We ran DFT (r2SCAN) on Se on O's site in monoclinic ZrO2 [P21/c] (on the O site with 4 Zr neighbours at a mean 2.21 Å, net spin 1 μB at charge +5 and 0 μB at charge +4) (remark: it has rearranged away from the named sites; one charge is never the lowest (negative U); an unsure charge correction; one charge would lose its carrier to a band; the host itself traps this carrier about as well; this method missed its lab check) and found that its (5+/4+) defect level above the top of the valence band is -0.31 eV and its (5+/4+) defect level below the bottom of the conduction band is 4.47 eV. We ran DFT (r2SCAN) on Cd on Si's site at the perfect screw dislocation in silicon [Fd-3m] (Burgers vector 1/2⟨110⟩, line along ⟨110⟩, core structure: glide set, reconstructed with a double period, one defect per 15.4 Å of line) (remark: not checked against measurements) and found that its (+1/0) transition level above the bulk valence band maximum for the defect in bulk material is 0.07 eV, its (0/-1) transition level above the bulk valence band maximum for the defect in bulk material is 0.30 eV and its (-1/-2) transition level above the bulk valence band maximum for the defect in bulk material is 0.63 eV. We ran TASK on r²SCAN geometries on InSb (F-43m) with As on 3.12% of the Sb sites (4.5×10²⁰ cm⁻³) (periodic array of neutral dopants, at the undoped r2SCAN+rVV10 lattice, no spin-orbit coupling) (remark: not checked against measurements) and found that its number of mobile carriers per dopant in the bands of the host is 0.00. When an In atom (with a share of the trapped electrons; neighbours O at 2.12, 2.19, 2.23 and 2.30 Å; nearest metal In at 2.84 Å; 4.78 Å from the defect) at an O vacancy holding one H (charge -1; as H on metal; the missing O was bonded to 4 In; nearest metals In at 2.0 Å, In at 2.2 Å, In at 2.3 Å, In at 2.6 Å and Zn at 3.5 Å) in In-Zn-O in the amorphous phase (In:Zn at. ratio 2:1) is calculated with DFT (r2SCAN) (remark: not checked against measurements; a learned potential made the glass; it may ionize in a larger cell; metals trap two of the electrons, and in HSE06 such forms are almost never as stable as charge +1; without the cell's charged background, about 0.2 eV higher per unit of positive charge; with the core hole its sign may differ), the initial-state chemical shift of the In 1s binding energy from its mean in the defect-free film is 0.23 eV and the In 1s binding energy shift without final-state effects, relative to the same atom in the absence of the defect is 0.32 eV. When a C atom (in C6H18N3Zr; bonded to 3 H and N; one of 6 alike) of the adsorbed product of the step O-H* + Zr(NMe2)4 → O-Zr(NMe2)3* + HNMe2 on hydroxylated hexagonal La2O3(0001) (10.0 OH/nm²) (adsorbate coverage of 0.83 per nm²) is calculated with r²SCAN+rVV10 (remark: one of several forms of this termination; the surface is metastable, as it has a lower form; the product may have lower forms), the min. C-H bond distance is 1.09 Å, the longest C–H bond length is 1.11 Å, the r(C-N) is 1.45 Å and the height relative to the topmost heavy atom of the surface before adsorption is 2.2 Å. We ran RPBE on Re diffusion along the (11-22)[1-100] symmetric tilt grain boundary in hcp Ru (remark: the same calculation in r2SCAN missed its lab check) and found that its Re–V pair migration energy along [1-100] (Ru sites) is 2.05 eV and its Re–V pair migration energy along [11-2-3] (Ru sites) is 1.17 eV. We ran ωB97X-D3(BJ) on the gas-phase conversion of Rh(CH3O)F5 to Rh(CH3O)2F4 via protonolysis by CH3OH with release of HF (remark: spin-contaminated; a ground state's spin is unsure) and found that its length of the reacting Rh–F bond in the first reactant is 1.87 Å, its Mayer bond order of the reacting Rh-F bond in the first reactant is 0.78 and its net charge on the Rh atom in reactant 1 by Hirshfeld partitioning is 0.89 e. We ran rev-vdW-DF2 on gaseous K4(OSiMe3)4 (from the crystal with space group F-43c, 2 formula units per primitive cell) and found that its dipole moment magnitude is 0.00 D, its lowest harmonic wavenumber is 19 cm^-1, its mean r(K–O) is 2.596 Å and its average K-K separation across bridges is 3.702 Å. When Cd on In's site in bixbyite In2O3 [Ia-3] (on the In site with 6 O neighbours at a mean 2.19 Å, net spin 2 μB at charge +1 and 1 μB at charge 0) is calculated with DFT (r2SCAN) (remark: the same atoms are lower as another defect; the host also self-traps holes; from an extrapolated curve; such barriers missed their lab check, and real ones can be far lower), the classical hole capture barrier at charge 0 from the configuration coordinate diagram is 0.08 eV and the ΔEb for h⁺ capture (Marcus), initial charge state 0 is 0.09 eV. We ran r²SCAN + T-matrix and Boltzmann transport on O on the Sb site in zinc-blende gallium antimonide [F-43m] (off-centre O configuration, q = -1, n_def = 1 × 10^20 cm^-3, phonon–electron scattering omitted) (remark: this method missed its lab check on dopants that give free carriers; the defect's scattering is probably a little low) and found that its lattice thermal conductivity suppression (1 − κL/κL,0) at 300 K is 66 % and its extra thermal resistivity at T = 300 K is 54 m K/kW. We ran LAK on r²SCAN geometries on an In atom (bonded to 6 O at 2.17 to 2.28 Å) in In-Zn-O in the amorphous phase (In:Zn at. ratio 5:1) (defect-free quenched configuration #6) (remark: such values missed their lab check, which had only other elements; a learned potential made the glass) and found that its C_Q (e²qQ/h) of ¹¹⁵In is 129 MHz. When the AlH(CH3) adsorbate on the Al3Sc(111) slab with mixed Al–Sc termination and a pre-existing adlayer of 4.3 N(CH3)2 units per nm² (slab cell with a surface area of 1.16 nm²) is calculated with optB88-vdW//rev-vdW-DF2 (remark: the same calculation in rev-vdW-DF2 missed its lab check on clean surfaces; the layer rearranges into a higher form than its reference, and a lower one may exist), the formation energy with respect to solid Al and gas-phase CH4 is -0.69 eV. We ran hybrid DFT (HSE06) on a near-interface H-decorated P_Si defect in the polar-face SiO2/4H-SiC stack (5.8 Å into the 4H-SiC from its (0001) silicon-face interface with SiO2 (interface 1)) (remark: one site in one model; the passivant doesn't stay bonded at the defect; not checked against measurements) and found that its hydrogen binding energy referenced to the isolated atom (εF = E_VBM of 4H-SiC, positive if favorable) is 1.27 eV, its energy gain on capture of a neutral H atom from vacuum (Fermi level at the centre of the 4H-SiC gap, positive if exothermic) is 0.09 eV and its E_bind(H) (isolated-atom reference, exothermic positive, EF = E_CBM of 4H-SiC) is 1.66 eV. When Al(CH3)F2 adsorbed on Al-terminated NiAl(100) is calculated with optB88-vdW//rev-vdW-DF2 (remark: the same calculation in rev-vdW-DF2 missed its lab check on binding energies), the harmonic ΔG_ads at 200 °C, 10 Pa is -1.29 eV, the harmonic ΔG_ads at 300 °C, 10 Pa is -1.02 eV and the harmonic ΔG_ads at 400 °C, 10 Pa is -0.77 eV. When the vacancy–C complex (V_{O}–C_{O}) in bixbyite yttrium oxide (in the lowest-lying minimum on its diffusion path) is calculated with DFT (r2SCAN) (remark: a rival form or path lies close; not checked against measurements), the minimum principal component of the elastic dipole tensor, charge state -2, Fermi level at the valence band maximum (positive for expansion) is 7.0 eV, the median eigenvalue of Pij for q = -2 and EF = Ev (positive = lattice expansion) is 10.0 eV and the largest principal elastic dipole component, q = -2, Fermi level referenced to and set at the VBM (positive sign for lattice dilation) is 15.1 eV. We ran rev-vdW-DF2//r²SCAN+rVV10 on the reaction Al(THF)2* + 3 F* → AlF3(THF)2(g) at the added Al atom (originally bonded to 5 F) on α-AlF3(01-12) with one added AlF3 unit (1.92 nm² cell) (remark: not checked against measurements; a state may be metastable) and found that its desorption energy of the volatile etch product is 3.15 eV. When 3C-SiC (space group F-43m) doped with 1.5×10²¹ cm⁻³ Mn occupying 3.12% of the Si sites (neutral dopants in a periodic supercell, undoped r2SCAN lattice parameters, without SOC) is calculated with TASK on r²SCAN geometries (remark: not checked against measurements), the computed centre of the second-lowest majority-spin Mn d defect level in the gap relative to the valence-band edge is 1.52 eV, the computed bottom of the second-lowest majority-spin Mn d level in the gap (above the valence band edge) is 1.46 eV, the computed top of the second-lowest majority-spin Mn d level in the gap (above the valence band edge) is 1.59 eV, the filling of the second-lowest in-gap Mn d level (majority spin) is 2.0 % and the share on Mn of the second-lowest majority-spin Mn d level in the gap is 42 %. When the decomposition of surface-bound Si3H8 to surface-bound SiH3SiHSiH3 and H on Si-terminated MnP-type RhSi(011) (b < a < c) bearing a Cl precoverage of 8.8 per nm² (slab cell with a surface area of 1.58 nm²) is calculated with optB88-vdW//rev-vdW-DF2 (remark: the same calculation in rev-vdW-DF2 missed its lab check on clean surfaces' barriers; an adsorbed state may be short-lived; the barrier may be far too high, as the path may not begin at the reactant's lowest pose; the layer rearranges into a higher form than its reference, and a lower one may exist; the barrier may be too low, as DFT didn't follow the whole path), the reverse reaction barrier with respect to separately adsorbed products is 1.71 eV. We ran HSE06 on r²SCAN geometries on an In atom (bonded to 4 O; to 5 O without the defect; 3.03 Å from the defect) at interstitial H (charge -1; as a hydroxyl; nearest metals In at 2.8 Å, In at 2.8 Å, In at 3.0 Å, In at 3.0 Å and In at 3.2 Å) in amorphous In-Ga oxide (In:Ga = 2:1) (remark: such values missed their lab check, which had only other elements; a learned potential made the glass; metals trap two of the electrons, and in HSE06 such forms are almost never as stable as charge +1; includes a lasting rearrangement of the glass) and found that its C_Q (e²qQ/h) of ¹¹⁵In is 258 MHz. We ran r²SCAN ΔSCF on the S–Mg complex (S_{N}–Mg_{Ga}) in wurtzite gallium nitride [P6_3mc] (charge 0, atom: Ga with 3 N at 1.91 to 1.92 Å and 1 S at 2.23 Å, 2.2 Å from the defect) (remark: such values missed their lab check, which had only other elements) and found that its Ga 2p BE shift vs. pristine crystal is 0.34 eV, its initial-state contribution to the Ga 2p core-level shift relative to the perfect crystal is 0.45 eV and its screening contribution to the Ga 2p binding-energy shift with respect to the pristine crystal is -0.11 eV. We ran hybrid DFT (HSE06) on the O–Zr complex (O_{i}–Zr_{Ga}) in β-gallium oxide (charge 0, spin 1/2, on the Ga site with 6 O at a mean 2.00 Å, about C1 symmetry, nucleus: Zr with 7 O at 2.05 to 2.24 Å, part of the defect, 2.08 Å from the atom with the most spin) (remark: this charge is never the stable one; the isotropic part lacks core polarization) and found that its anisotropic component (A∥ − A_iso)/2 of the ⁹¹Zr hyperfine tensor is -0.71 MHz. When the band of the O-H stretch of hydrogen-bonded OH bonded to two Al (one mode per cell) at the reacting site after the step O-H* + Ru(EtCp)2 → O-Ru(EtCp)* + EtCpH on hydroxylated α-Al2O3(0001) (15.3 bridging OH/nm²) (1.4 nm² per periodic cell) is calculated with r²SCAN+rVV10 (remark: not checked against measurements; the product may have lower forms), the integrated IR absorption intensity per cell, polarised along the surface normal is 0.0 km/mol. We ran hybrid DFT (HSE06) on Mo on the Al site in wurtzite aluminum nitride [P6_3mc] (total spin moment of 4 μB in the -1 charge state and 5 μB in the -2 charge state) and found that its ΔQ (-1/-2) is 3.23 amu^½ Å and its largest atom displacement on changing charge state, -1/-2 is 0.30 Å. We ran r²SCAN + T-matrix and Boltzmann transport on Cd on the C site in 4H-silicon carbide (4H polytype, neutral defect on the hexagonal C site with 2 unpaired electrons, orientational average) (remark: this method missed its lab check; leaves out scattering by the defect's spin or reorientation) and found that its κL at 300 K with 1 × 10¹⁷ defects/cm³ is 425 W/m-K, its phonon heat conductivity for 1 × 10¹⁸ defects per cubic centimetre at 300 K is 401 W/m-K, its phonon contribution to the thermal conductivity at 300 K with 1 × 10¹⁹ defects per cm³ is 291 W/m-K and its κL at 300 K with 1 × 10²⁰ defects/cm³ is 119 W/m-K. When the recoil ejection of HfCl4 from the surface of a-HfO2 with each replaced O exchanged for 2 Cl, 2.5 per nm², starting from the bare surface (collective kick of the HfCl4 unit (shared ligands in) along the surface normal, outward, 2 Hf–O and 4 Cl–Hf bonds to the surface, Hf at −2.38 Å relative to the highest atom, 1.19 nm² cell, 0 K) is calculated with r²SCAN molecular dynamics (remark: not checked against measurements; a learned potential made the glass), the estimated outward kinetic energy of the ejected HfCl4 after a recoil of 13.59 eV is 1.09 eV and the estimated outward kinetic energy of the ejected HfCl4 after a recoil of 20.18 eV is 6.97 eV. When a shorted capacitor of polar (Pca21) HfO2 (001) between Ti-ended TiN(111) electrodes (8 cation planes thick, rock-salt TiN strained to fit the film, abrupt single-domain model, polarization counted from cubic fluorite, with 1/2 O removed and 1/2 N added for each outermost cation at its top interface, at the top electrode) is calculated with PBEsol with a finer k-mesh on r²SCAN+rVV10 geometries (remark: the same calculation in r2SCAN+rVV10 missed its lab check; a band edge is near the Fermi level in r2SCAN+rVV10, so carriers may spill into the film; electrons in the film probably pin an interface's barrier; includes any change in the interface's bonding), the switching-induced shift of the electron injection barrier (P away from minus toward the electrode) is 1.08 eV. When Ga_Mg + V_Mg co-doped rocksalt MgO (4 and 2 per 16 f.u.) (lowest-energy configuration found, zero stress, space group C2/m, pseudocubic axes with a ≤ b ≤ c) is calculated with DFT (LDA) (remark: not checked against measurements), the lattice constant a is 4.145 Å, the b is 4.154 Å, the unit-cell edge length c is 4.170 Å, the cell volume divided by the number of formula units is 17.95 Å^3 and the largest cell-angle deviation Δθ_max from 90° is 0.1 °. When AlI3 adsorbed on Al-terminated γ-TiAl(110) precovered with 8.8 Cl per nm² (slab cell with a surface area of 1.37 nm²) is calculated with rev-vdW-DF2 (remark: the surface itself rearranges; the layer rearranges into a higher form than its reference, and a lower one may exist; the layer has a lower arrangement that the search missed; the search may have missed a lower arrangement of the layer; may include a further rebuilding of the surface; the layer is metastable), the sum of net atomic Bader charges over the adsorbate is 0.11 e, the adsorption-induced work function change is -0.07 eV and the wavenumber of the stiffest harmonic adsorbate mode is 398 cm^-1. When an O atom (bonded to 2 In and 1 Ga at 1.83 to 2.25 Å) in amorphous In-Ga-Zn-O (In:Ga:Zn = 3:1:1) (defect-free quenched configuration #5) is calculated with r²SCAN with semicore states (remark: such values missed their lab check; a learned potential made the glass), the oxygen-17 quadrupolar coupling C_Q is -5.44 MHz. When O-deficient site (V_O) with added S close to the a-HfO2/a-In3GaZn2O8 interface (0.1 Å deep in a-HfO2, measured from interface 1) is calculated with DFT (r2SCAN) (remark: one site in one model; a lower state of another sort isn't counted; a lower structure may be missing; the defect moves or rebonds away from this site; includes a wider rearrangement of the stack; its depth differs with its charge; not checked against measurements), the energy of the passivation reaction exchanging atoms with orthorhombic S8 (negative if exothermic), Fermi energy at mid-gap of amorphous In3GaZn2O8 is 1.16 eV and the passivation reaction energy (negative if exothermic) from H2S, releasing H2, Fermi level at mid-gap of amorphous In3GaZn2O8 is 1.44 eV. We ran r²SCAN+rVV10 with HSE06 band edges on Cr on the Al site in ordered AlSb0.75As0.25 [P-43m] (atomically ordered alloy, growth limit most favourable to defect formation, chromium and aluminum chemical potentials of -0.13 and -0.31 eV, respectively, measured from the elements) (remark: not checked against measurements) and found that its E_form at the VBM (q = +1) is 1.20 eV, its E_form at the VBM (q = 0) is 1.42 eV, its E_form at the VBM (q = -1) is 2.38 eV, its E_form at the VBM (q = -2) is 3.92 eV and its ΔHf (EF = E_VBM + Eg/2) is 1.42 eV. We ran DFT (r2SCAN) on monoclinic (P21/c) Hf0.5Zr0.5O2 with Pr on 12.5% of the cation sites and compensating vacancies on 3.12% of the O sites (stress-free, one quasi-random Hf14Zr14Pr4O62 cell) (remark: not checked against measurements) and found that its mean high-frequency relative permittivity is 4.61.